Calculated properties

According to rVV10, Ca2TeI2 [R-3m, #166] (remark: without LO-TO splitting) has a highest Γ-point phonon frequency of 219 cm-1.
According to DFT-LDA, HPbSeBr [C2/m, #12] has a volume per atom of 23.4 Å^3/atom.